Simulation summary

| Crystal | Space group | System | Functional | Remark | Formation enthalpy [eV atom⁻¹] |
|---|---|---|---|---|---|
| In2Se | Pnnm | - | HSE06 | doubtful: it includes the strain energy of another functional's geometry | -0.28 |
| AgHfPt6 | Cmmm, No. 65 | atomic ordering with Cmmm symmetry | mBEEF | doubtful: it includes the strain energy of another functional's geometry | -0.56 |
| Mg2Hg2ZnTe5 | R3m | - | r2SCAN | - | -0.59 |
| ordered CsRbAgP0.5As0.5 | Pm, No. 6 | - | LDA | doubtful: it includes the strain energy of another functional's geometry | -0.43 |
| HgInPTe | R3m, No. 160 | - | SOGGA | - | -0.09 |
| S4Te2Zr3 | P-3m1, No. 164 | - | r2SCAN+D3(BJ) | - | -1.58 |
| BaSrCa2Zn2N4 | Amm2 | - | PET-MAD-S 1.6 (machine-learned potential) | - | -0.72 |
| ordered AlSb0.875As0.125 | Fmm2, No. 42 | - | PET-OMAD-S+D3(BJ) (machine-learned potential) | - | -0.07 |
| Li2RuO3 (lithium ruthenate) | C2/m, No. 12 | - | PBEsol | - | -1.62 |
| PbCu2SiTe4 | I222 | - | optB88-vdW | doubtful: it includes the strain energy of another functional's geometry | 0.02 |
| Ge5Sn7 | Cm, No. 8 | - | r2SCAN+rVV10 | doubtful: it includes the strain energy of another functional's geometry | 0.19 |
| Fe6GaTl | P4/mmm | - | PBEsol | - | 0.13 |
| F4HLi5 | R-3m, No. 166 | - | PET-MAD-S 1.6 (machine-learned potential) | - | -2.65 |
| YGe3 | I4/mmm | - | optB88-vdW | doubtful: it includes the strain energy of another functional's geometry | -0.34 |
| Cu2HgS2Se2Ti | Fmm2, No. 42 | - | SevenNet-0 (machine-learned potential) | - | -0.52 |
| FePd (iron palladium) | R-3m, No. 166 | - | vdW-DF-cx | - | 0.04 |
| ordered Mg0.4Zn0.6O | Imm2, No. 44 | - | BLYP | doubtful: it includes the strain energy of another functional's geometry | -2.23 |
| Fe3PtSi4 | R3, No. 146 | - | LDA | doubtful: it includes the strain energy of another functional's geometry | -0.63 |
| S5SeZr3 | P3m1, No. 156 | - | SevenNet-l3i5 (machine-learned potential) | doubtful: it includes the strain energy of another functional's geometry | -1.33 |
| ScZr8 | P6/mmm, No. 191 | - | PBEsol | - | -0.03 |
| Hf4MgN2Se | P-6m2, No. 187 | - | MS0 | - | -1.11 |
| Mn3Co4Si | P4/mmm | - | SOGGA | - | -0.23 |
| Au5GeZn4 | P4/mmm, No. 123 | - | WC | doubtful: it includes the strain energy of another functional's geometry | -0.14 |
| Fe3MnSi4 | R3, No. 146 | - | r2SCAN | doubtful: it includes the strain energy of another functional's geometry | -0.28 |